Within r2SCAN+rVV10, the etch step (*O)3Si(SH) + HF(g) + H2O(g) → (*O)3SiF + H2O(g) + H2S(g) (HF replacing SH, with H2O as the proton's relay) on α-cristobalite SiO2(101) slab terminated by 4.9 single Si–OH groups per nm² of surface (in-plane cell area of 1.63 nm²) (remark: not checked against measurements) is found to have a co-adsorption energy of the two reactant molecules (negative if bound) of -1.28 eV, a ΔE_rxn with reactants and products at infinite separation of -0.76 eV, an overall reaction energy at the best site identified (reactants and products both separated) of -0.84 eV, an E(adsorbed products) − E(separated reactants) of -1.73 eV and an energy cost of releasing both volatile products from the surface into the gas phase of 0.98 eV. The etch step (*Si)2(*SiH)Si(NH2) + H2O(g) + H2O(g) → (*Si)(*SiH)Si(NH2)(OH) + *SiH + H2O(g) (H2O breaking the Si-Si back bond, with a second H2O as the proton's relay) on Si(100)-(2×1), with one NH2 and one H on each dimer, and every NH2 on the same side of the row (1.18 nm² cell) was studied in HSE06-D3(BJ)//r2SCAN+rVV10 (remark: not checked against measurements), where its co-adsorption energy of the two reactant molecules (negative if bound) equals -1.10 eV, its ΔE_rxn with reactants and products at infinite separation equals -0.23 eV, its overall reaction energy at the best site identified (reactants and products both separated) equals -0.33 eV, its E(adsorbed products) − E(separated reactants) equals -0.69 eV and its desorption energy of the gas-phase product equals 0.47 eV. The etch step (*N)3Si(NH2) + HF(g) + NH3(g) → (*N)3SiF + NH3(g) + NH3(g) (HF replacing NH2, with NH3 as the proton's relay) on β-Si3N4(10-10) with 4.5 NH2 and 4.5 NH per nm² (1.32 nm² cell) was studied in rev-vdW-DF2//r2SCAN+rVV10 (remark: not checked against measurements), where its co-adsorption energy of the two reactant molecules (negative if bound) equals -1.40 eV, its ΔE_rxn with reactants and products at infinite separation equals -0.89 eV, its overall reaction energy at the best site identified (reactants and products both separated) equals -1.04 eV, its E(adsorbed products) − E(separated reactants) equals -1.61 eV and its energy cost of releasing both volatile products from the surface into the gas phase equals 0.72 eV. Within r2SCAN+rVV10, the etch step (*Si)2(*SiH)GeF + HF(g) + H2O(g) → (*Si)2GeF2 + *SiH2 + H2O(g) (HF breaking the Ge-Si dimer bond, with H2O as the proton's relay) on Si0.5Ge0.5(100)-(2×1) with one H per dimer atom (initial bond lengths at one Ge site: Ge–F 1.76 Å, Ge–Si 2.40, 2.41, 2.45 Å, cell area 1.22 nm²) (remark: not checked against measurements; one random arrangement of the alloy) is found to have a co-adsorption energy of both molecules before reaction (negative if bound) of -0.99 eV, a ΔE (separated reactants → separated products) of -0.77 eV, a reaction energy to the adsorbed products, referenced to the separated reactants, excluding desorption of -1.09 eV and an E_des of the gaseous product of 0.32 eV. Within r2SCAN+rVV10, the etch step (*Ge)(*GeH)2GeF + HF(g) + HF(g) → (*Ge)(*GeH)GeF2 + *GeH2 + HF(g) (HF breaking the Ge-Ge chain bond, with a second HF as the proton's relay) on Ge(110) with a single hydrogen atom chemisorbed on each first-layer germanium atom (in-plane cell area of 1.36 nm²) (remark: not checked against measurements) is found to have a co-adsorption energy of the two reactant molecules (negative if bound) of -0.92 eV, a ΔE_rxn with reactants and products at infinite separation of 0.39 eV, an E(adsorbed products) − E(separated reactants) of 0.00 eV and a desorption energy of the gas-phase product of 0.39 eV.